First-principles data

hexagonal LiC6 [P6/mmm, No. 191] | r2SCAN meta-GGA | reflectivity at 450 nm: 24 % | reflectivity at 550 nm: 62 % | reflectivity at 633 nm: 63 % | reflectivity at 650 nm: 63 %
tetragonal RuMg2LaSr [P4/mmm, No. 123] | r2SCAN meta-GGA | unscreened free-electron (Drude) plasma energy: 4.42 eV | minimum unscreened plasma energy over polarizations: 3.47 eV | lowest-energy plasmon: 12.47 eV | total solar absorptance of an opaque surface: 43 % | T_lum (film thickness 10 nm): 42 % | energy width ΔE of the hyperbolic window: 0.00 eV
Ca2Au4Ga3Al [P-4m2] | r2SCAN meta-GGA | DOS at the Fermi level: 0.37 per eV per atom
La4SbSe3 [I4/mmm] | r2SCAN+rVV10 | shear modulus of elasticity: 36.2 GPa | E: 92.6 GPa | negative ratio of transverse to axial strain: 0.28 | ρ_calc: 6.35 g/cm^3 | bulk modulus B: 69.8 GPa | universal elastic anisotropy index: 2.5
hexagonal CoKI3 [P63/mmc, No. 194] | HSE06 hybrid DFT | largest magnitude of the magnetisation integrated over one Co-centred atomic sphere: 2.63 μB
triclinic C18H12F4I2N2 [P-1, No. 2] | r2SCAN+rVV10 | average partial charge on carbon by Bader partitioning: 0.23 e | average partial charge on hydrogen by Bader partitioning: 0.06 e | average partial charge on nitrogen by Bader partitioning: -1.32 e | average partial charge on iodine by Bader partitioning: 0.30 e | average partial charge on fluorine by Bader partitioning: -0.69 e
triclinic PdC10N2H10Cl2 [P-1, No. 2] | r2SCAN+rVV10 | bulk modulus B: 14 GPa
tetragonal NpNiNa2O6 [I4/mmm, No. 139] | r2SCAN+U | nickel site moment: 1.01 μB | neptunium site moment: 0.13 μB
cubic In6PtGe2O9 [Fm-3m, No. 225] | r2SCAN meta-GGA | average partial charge on platinum by Bader partitioning: -1.36 e | average partial charge on indium by Bader partitioning: 1.40 e | average partial charge on germanium by Bader partitioning: 2.44 e | average partial charge on oxygen by Bader partitioning: -1.32 e
monoclinic PtRu2N10H30Cl10 [C2/m, No. 12] | r2SCAN+rVV10 | C11: 29.6 GPa | C12: 13.5 GPa | C13: 12.9 GPa | C22: 32.9 GPa | C23: 15.1 GPa | C33: 41.3 GPa
YCoRu [Imma] | r2SCAN meta-GGA (remark: metallic, and in good metals electrons carry most of the heat) | K/μ: 3.33 | P-wave velocity V_P: 4.78 km s⁻¹ | transverse elastic wave velocity v_t: 2.21 km s⁻¹ | average sound speed v_avg: 2.49 km s⁻¹ | T_Debye: 290 K | theoretical minimum κ_L: 0.78 W/(m·K)
rhombohedral InNi2SbO6 [R3, No. 146] | r2SCAN+U | first-order pressure coefficient of the electronic gap: 20.8 meV/GPa | calculated dE_g/d ln V: -3.86 eV | calculated direct-gap volume deformation potential a_V: -3.90 eV | normalized volume derivative of the magnetic moment, (V/M)(dM/dV): 0.08 | bulk modulus B: 185 GPa
orthorhombic ZrZnBa2S5 [Cmc21, No. 36] | r2SCAN+rVV10 | C44: 21.2 GPa | C55: 38.0 GPa | C66: 35.0 GPa
tetragonal Ag2ZrMg3 [P4/mmm, No. 123] | r2SCAN meta-GGA | average partial charge on magnesium by Bader partitioning: 1.42 e | average partial charge on zirconium by Bader partitioning: -1.01 e | average partial charge on silver by Bader partitioning: -1.63 e
monoclinic Co4Ti2Zr3 [C2/m, No. 12] | r2SCAN meta-GGA | ρλ along the worst axis: 27.7 ×10⁻¹⁶ Ω m²
monoclinic AuCaSi [C2/m, No. 12] | r2SCAN meta-GGA | calcium 3d density of states at the Fermi energy per eV per calcium atom: 0.30 | gold 5d density of states at the Fermi energy per eV per gold atom: 0.081 | silicon 3p density of states at the Fermi energy per eV per silicon atom: 0.43